At the AM05+SOC level, Pt$_{3}$Ni$_{4}$Cu [I4/mmm, No. 139] (under 5 GPa pressure) shows a computed electronic band gap of 0.00 eV.
At the r2SCAN level, Cs2TiClBr5 [I4mm] shows a computed electronic band gap of 1.82 eV.
At the PBEsol level, tetragonal SiS2 [I-42d] (at 6 GPa) shows a computed electronic band gap of 1.98 eV.
At the r2SCAN level, Pd5Ag2As [I4/mmm] (-2.25% biaxial strain in the (110) plane) shows a computed electronic band gap of 0.00 eV.
At the B1WC level, Na2Ta2Se3S [P3m1] (-2% biaxial strain in the (0001) plane) (remark: doubtful: the k-points may have missed a band edge, or a crossing of bands) shows a computed electronic band gap of 1.17 eV.
According to PBEsol+DMFT, CrCu3 [I4/mmm] (on the lattice of CrAu3) has a computed electronic band gap of 0.00 eV.
According to B3PW91, P2-type sodium cobalt oxide has a computed electronic band gap of 4.04 eV.
At the r2SCAN level, Bi$_{3}$NbO$_{7}$ [C222$_{1}$, No. 20] ((010)-plane biaxial strain: +0.8%) shows a computed electronic band gap of 2.32 eV.
At the HSE06 level, ZrIrCo4 [F-43m] shows a computed electronic band gap of 0.00 eV.
According to PBEsol, RuFeP$_{4}$ [P2/m, No. 10] (under biaxial strain of +2% in the (001) plane, other dimensions fixed) has a computed electronic band gap of 0.20 eV.
According to GAM, XA-type Fe$_{2}$CoSi ((001)-plane biaxial strain: +1%) has a computed electronic band gap of 0.00 eV.
At the PBEsol+DMFT level, TiRhCoCd [I-4m2, No. 119] (constrained to the TiRhCoIn lattice) shows a computed electronic band gap of 0.00 eV.